First-principles data

When the reaction O-Ru(C5H5)(CO)2* + H2O → O-Ru(OH)(CO)2* + CpH (co-reactant's ligand exchange; following O-H* + RuCpEt(CO)2 → O-Ru(C5H5)(CO)2* + C2H6; the grafted Ru is bonded to one O of the surface) on OH-terminated α-cristobalite SiO2(101), 4.9 single SiOH/nm² (surface supercell of 1.63 nm²) is calculated with ωB97M-V//r2SCAN+rVV10 (remark: r2SCAN+rVV10 missed its lab check on barriers), the barrier height referenced to the adsorbed state is 2.22 eV, the ETS relative to separated reactants is 1.57 eV, the reverse barrier height with respect to the products in their adsorbed state is 0.58 eV and the overall energy barrier including desorption (largest rise from any state to a later one) is 3.36 eV.
When the etch step (*Si)2SiF2 + F(g) → (*Si)SiF3 + *Si• (F• breaking the Si-Si back bond; once the site has reacted with 1 F2) on mono-F-terminated Si(111), one F per top-layer Si (cell area 1.15 nm²) is calculated with r2SCAN+rVV10 (remark: this method missed its lab check on barriers; an adsorbed atom starts beneath the surface; no saddle was found; semilocal DFT tends to lower or remove radicals' barriers; the path was followed in a higher electronic state), the Ea from the initial state of the path is 0.00 eV.